Co3PdPt2 (space group P3m1), fixed Co3PdNi2 cell by r2SCAN → magnetic moment 1.05 Bohr magnetons per atom
H6LiSrTi (space group F-43m) by PBEsol → largest atomic spin magnetic moment 0.725 μ_B